Computed values

Within r²SCAN+U, YFeW2O8 [P-1] (remark: the magnetic order is undecided) is found to have a largest atomic moment of 3.40 μB, a magnetisation of 0.25 T and a lead of parallel spins over the best other order of -1 meV per magnetic atom. Within r²SCAN+rVV10, ScAsS [P4/nmm, tetragonal] is found to have a density of 4.67 g/cm³, an energy above competing phases of 31 meV/atom, a cohesive energy of 5.01 eV/atom and a states at Fermi level of 0.08 per eV per atom.